r²SCAN gives GaAl₄N₅ (Immm, No. 71) (+3% [010] uniaxial strain) a volume of 8.6 Å³ per atom.